DFT results

* reaction Sc(Me-amd)Cp2(g) + 3 AlH3(N(CH3)3)(g) → Al3Sc(s) + 30/11 CpH(g) + 24/11 N(CH3)3(g) + 31/11 HCN(g) + 89/11 H2(g), Me-amd: N,N'-dimethylacetamidinate: r2SCAN+rVV10//rev-vdW-DF2 (remark: this method missed its lab check, putting depositions too far uphill) electronic reaction energy 9.96 eV, reaction free energy with each gas at 1 bar (200 °C) 1.25 eV, reaction free energy with each gas at 1 bar (300 °C) -0.30 eV, reaction free energy with each gas at 1 bar (400 °C) -1.85 eV
* reaction 5 Ni(CH2CHCH2)Cp(g) + 13 Al(C2H5)3(g) → Ni5Al3(s) + 5 Al(C2H5)2Cp(g) + 5 Al(CH2CHCH2)(C2H5)2(g) + 19 C2H4(g) + 19/2 H2(g): r2SCAN+rVV10//rev-vdW-DF2 (remark: this method missed its lab check, putting depositions too far uphill) electronic reaction energy 9.59 eV, reaction free energy with each gas at 1 bar (200 °C) -5.14 eV, reaction free energy with each gas at 1 bar (300 °C) -7.72 eV, reaction free energy with each gas at 1 bar (400 °C) -10.26 eV
* gas-to-solid reaction forming one Ni(s) from NiCl$_2$(g) and 2/3 NH$_3$(g), with 1/3 N$_2$(g) and 2 HCl(g) as by-products: optB88-vdW//rev-vdW-DF2 (remark: this method missed its lab check, putting depositions too far uphill) electronic reaction energy -0.75 eV, reaction free energy with each gas at 1 bar (200 °C) -1.18 eV, reaction free energy with each gas at 1 bar (300 °C) -1.23 eV, reaction free energy with each gas at 1 bar (400 °C) -1.29 eV
* reaction 2 [AlH(CH3)2]2(g) + 1/3 [CuI]3(g) → CuAl(s) + 2 Al(CH3)3(g) + Al(CH3)2I(g) + 2 H2(g): rev-vdW-DF2 (remark: this method missed its lab check, putting depositions too far uphill) electronic reaction energy -0.12 eV, reaction free energy with each gas at 1 bar (200 °C) -2.03 eV, reaction free energy with each gas at 1 bar (300 °C) -2.40 eV, reaction free energy with each gas at 1 bar (400 °C) -2.76 eV
* reaction Ti(CH3)2Cp2(g) + 2 SiHCl3(g) + 18 H2(g) → TiSi2(s) + 12 CH4(g) + 6 HCl(g): rev-vdW-DF2 (remark: this method missed its lab check, putting depositions too far uphill) electronic reaction energy -8.70 eV, reaction free energy with each gas at 1 bar (200 °C) -5.39 eV, reaction free energy with each gas at 1 bar (300 °C) -5.20 eV, reaction free energy with each gas at 1 bar (400 °C) -4.94 eV
* deposition of solid W from gaseous W(C$_6$H$_6$)$_2$ and CH$_3$OH by W(C$_6$H$_6$)$_2$ + 9 CH$_3$OH → W + 9 CO + 12 CH$_4$, with all other species gaseous: RPBE//rev-vdW-DF2 (remark: this method missed its lab check, putting depositions too far uphill) electronic reaction energy -4.00 eV, reaction free energy with each gas at 1 bar (200 °C) -12.64 eV, reaction free energy with each gas at 1 bar (300 °C) -14.19 eV, reaction free energy with each gas at 1 bar (400 °C) -15.72 eV
* reaction Co(EtCp)2(g) + 2 SiH3CH3(g) → CoSi2(s) + 2 cyclo[C(CHCH3)CHCHCHCH](g) + 2/7 cyclo[C(CCH2)CHCHCHCH](g) + 43/7 H2(g): r2SCAN+rVV10//rev-vdW-DF2 (remark: this method missed its lab check, putting depositions too far uphill) electronic reaction energy 3.50 eV, reaction free energy with each gas at 1 bar (200 °C) -0.37 eV, reaction free energy with each gas at 1 bar (300 °C) -1.02 eV, reaction free energy with each gas at 1 bar (400 °C) -1.68 eV
* reaction Sc(N(CH3)2)3(g) + 3/2 Si2Cl6(g) → ScSi(s) + 2 SiCl4(g) + 3 CH3NCH2(g) + H2(g) + HCl(g): rev-vdW-DF2 (remark: this method missed its lab check, putting depositions too far uphill) electronic reaction energy 3.41 eV, reaction free energy with each gas at 1 bar (200 °C) 0.03 eV, reaction free energy with each gas at 1 bar (300 °C) -0.56 eV, reaction free energy with each gas at 1 bar (400 °C) -1.16 eV
* reaction Co(Me-amd)2(g) + 8/3 O3(g) → Co(s) + 4 CO2(g) + 4 HCN(g) + 7 H2(g), Me-amd: N,N'-dimethylacetamidinate: optB88-vdW//rev-vdW-DF2 (remark: this method missed its lab check, putting depositions too far uphill) electronic reaction energy -13.21 eV, reaction free energy with each gas at 1 bar (200 °C) -21.82 eV, reaction free energy with each gas at 1 bar (300 °C) -23.29 eV, reaction free energy with each gas at 1 bar (400 °C) -24.76 eV
* reaction 11/3 Al(CH3CH(CH2)CH3)3(g) + 1/2 [NiCl2]2(g) → NiAl3(s) + 2/3 AlCl3(g) + 11 CH3C(CH2)CH3(g) + 11/2 H2(g): rev-vdW-DF2 (remark: this method missed its lab check, putting depositions too far uphill) electronic reaction energy 3.05 eV, reaction free energy with each gas at 1 bar (200 °C) -7.43 eV, reaction free energy with each gas at 1 bar (300 °C) -9.28 eV, reaction free energy with each gas at 1 bar (400 °C) -11.14 eV
* reaction MoOF4(g) + 3/16 chd(g) → Mo(s) + 1/8 CF4(g) + CF2O(g) + 3/2 HF(g), chd: 1,3-cyclohexadiene: rev-vdW-DF2 (remark: this method missed its lab check, putting depositions too far uphill) electronic reaction energy 3.10 eV, reaction free energy with each gas at 1 bar (200 °C) 2.14 eV, reaction free energy with each gas at 1 bar (300 °C) 1.94 eV, reaction free energy with each gas at 1 bar (400 °C) 1.75 eV
* reaction 2 Ni(EtCp)2(g) + 3 Al(C2H5)3(g) → Ni2Al3(s) + 4 cyclo[C(CHCH3)CHCHCHCH](g) + 9 C2H4(g) + 13/2 H2(g): RPBE//rev-vdW-DF2 (remark: this method missed its lab check, putting depositions too far uphill) electronic reaction energy 6.09 eV, reaction free energy with each gas at 1 bar (200 °C) -4.84 eV, reaction free energy with each gas at 1 bar (300 °C) -6.74 eV, reaction free energy with each gas at 1 bar (400 °C) -8.62 eV
* reaction Rh(C2H4)2(acac)(g) + 7 NH3(g) → Rh(s) + 7 HCN(g) + 2 CO(g) + 29/2 H2(g), acac: acetylacetonate: RPBE//rev-vdW-DF2 (remark: this method missed its lab check, putting depositions too far uphill) electronic reaction energy 16.57 eV, reaction free energy with each gas at 1 bar (200 °C) 3.31 eV, reaction free energy with each gas at 1 bar (300 °C) 1.25 eV, reaction free energy with each gas at 1 bar (400 °C) -0.85 eV
* the reaction Ni(CO)4(g) + 2 SiH3Cl(g) → NiSi(s) + SiH2Cl2(g) + 4 CO(g) + 2 H2(g): rev-vdW-DF2 (remark: this method missed its lab check, putting depositions too far uphill) electronic reaction energy 1.56 eV, reaction free energy with each gas at 1 bar (200 °C) -1.07 eV, reaction free energy with each gas at 1 bar (300 °C) -1.57 eV, reaction free energy with each gas at 1 bar (400 °C) -2.06 eV
* reaction Mo(C6H6)2(g) + Si2H6(g) → MoSi2(s) + C6H6(g) + 3 C2H2(g) + 3 H2(g): RPBE//rev-vdW-DF2 (remark: this method missed its lab check, putting depositions too far uphill) electronic reaction energy 3.26 eV, reaction free energy with each gas at 1 bar (200 °C) -0.47 eV, reaction free energy with each gas at 1 bar (300 °C) -1.17 eV, reaction free energy with each gas at 1 bar (400 °C) -1.88 eV
* reaction 5 TiCpCl3(g) + 3 SiCl4(g) + 16 H2(g) → Ti5Si3(s) + 5 CpH(g) + 27 HCl(g): optB88-vdW//rev-vdW-DF2 (remark: this method missed its lab check, putting depositions too far uphill) electronic reaction energy 28.86 eV, reaction free energy with each gas at 1 bar (200 °C) 22.76 eV, reaction free energy with each gas at 1 bar (300 °C) 21.45 eV, reaction free energy with each gas at 1 bar (400 °C) 20.18 eV
* reaction Ru(C6H6)(chd)(g) + 3 [AlH(CH3)2]2(g) → RuAl6(s) + 2 C6H6(g) + H2(g) + 6 CH3(g) + 6 CH4(g), chd: 1,3-cyclohexadiene: RPBE//rev-vdW-DF2 (remark: this method missed its lab check, putting depositions too far uphill) electronic reaction energy 3.86 eV, reaction free energy with each gas at 1 bar (200 °C) -3.04 eV, reaction free energy with each gas at 1 bar (300 °C) -4.37 eV, reaction free energy with each gas at 1 bar (400 °C) -5.69 eV
* reaction Cu(hfac)(cod)(g) + 3/2 [Al(N(CH3)2)3]2(g) + 7/2 H2(g) → CuAl2(s) + Al(N(CH3)2)2(hfac)(g) + cod(g) + 7 HN(CH3)2(g), cod: 1,5-cyclooctadiene, hfac: hexafluoroacetylacetonate: rev-vdW-DF2 (remark: this method missed its lab check, putting depositions too far uphill) electronic reaction energy 2.12 eV, reaction free energy with each gas at 1 bar (200 °C) -0.60 eV, reaction free energy with each gas at 1 bar (300 °C) -1.26 eV, reaction free energy with each gas at 1 bar (400 °C) -1.90 eV
* reaction Ni(iPr-dad)2(g) + Al(C2H5)3(g) → NiAl(s) + 2 iPr-dad(g) + 3/2 C2H4(g) + 3/2 C2H6(g), iPr-dad: 1,4-diisopropyl-1,4-diazabutadiene: r2SCAN+rVV10//rev-vdW-DF2 (remark: this method missed its lab check, putting depositions too far uphill) electronic reaction energy -0.17 eV, reaction free energy with each gas at 1 bar (200 °C) -2.53 eV, reaction free energy with each gas at 1 bar (300 °C) -2.99 eV, reaction free energy with each gas at 1 bar (400 °C) -3.44 eV
* the reaction Ru(acac)3(g) + 7/3 BH3(g) → Ru(s) + 7/3 BH2OC(CH3)(CHC(CH3)(O))(g) + 4/3 C2H4(g) + 2/3 CO2(g) + 5/6 H2(g), acac: acetylacetonate: r2SCAN+rVV10//rev-vdW-DF2 (remark: this method missed its lab check, putting depositions too far uphill) electronic reaction energy -3.95 eV, reaction free energy with each gas at 1 bar (200 °C) -5.22 eV, reaction free energy with each gas at 1 bar (300 °C) -5.49 eV, reaction free energy with each gas at 1 bar (400 °C) -5.75 eV
* the reaction Ir(C2H4)2(acac)(g) + 7 NH3(g) → Ir(s) + 7 HCN(g) + 2 CO(g) + 29/2 H2(g), acac: acetylacetonate: r2SCAN+rVV10//rev-vdW-DF2 (remark: this method missed its lab check, putting depositions too far uphill) electronic reaction energy 19.61 eV, reaction free energy with each gas at 1 bar (200 °C) 6.32 eV, reaction free energy with each gas at 1 bar (300 °C) 4.26 eV, reaction free energy with each gas at 1 bar (400 °C) 2.16 eV
* reaction Ni(dmap)2(g) + 3 SiH2Cl2(g) → NiSi2(s) + CH3N(CH3)CH2C(CH3)O(g) + CH3CHCH2(g) + CH3NCH2(g) + SiCl2(g) + H2(g) + 4 HCl(g) + H2O(g), dmap: 1-dimethylamino-2-propoxide: r2SCAN+rVV10//rev-vdW-DF2 (remark: this method missed its lab check, putting depositions too far uphill) electronic reaction energy 5.59 eV, reaction free energy with each gas at 1 bar (200 °C) 0.53 eV, reaction free energy with each gas at 1 bar (300 °C) -0.43 eV, reaction free energy with each gas at 1 bar (400 °C) -1.39 eV
* reaction Co(acac)3(g) + 3/2 Al(CH3)2Cl(g) → CoAl(s) + 1/2 AlCl3(g) + 9/2 C2H4(g) + 6 CO(g) + 3 CH4(g), acac: acetylacetonate: optB88-vdW//rev-vdW-DF2 (remark: this method missed its lab check, putting depositions too far uphill) electronic reaction energy 8.14 eV, reaction free energy with each gas at 1 bar (200 °C) -0.91 eV, reaction free energy with each gas at 1 bar (300 °C) -2.61 eV, reaction free energy with each gas at 1 bar (400 °C) -4.28 eV
* reaction 1/2 [RuCl2(CO)3]2(g) + 5/3 Al(C2H5)3(g) → RuAl(s) + 2/3 AlCl3(g) + 5 C2H4(g) + 3 CO(g) + 5/2 H2(g): optB88-vdW//rev-vdW-DF2 (remark: this method missed its lab check, putting depositions too far uphill) electronic reaction energy 4.36 eV, reaction free energy with each gas at 1 bar (200 °C) -2.33 eV, reaction free energy with each gas at 1 bar (300 °C) -3.53 eV, reaction free energy with each gas at 1 bar (400 °C) -4.72 eV